{"formula": "KMgBiI₆", "sg": "P312", "case": "biaxial ε∥ = +1.5%, (0001) plane", "xc": "DFT-PBEsol", "mean electron mass [electron masses]": 0.91}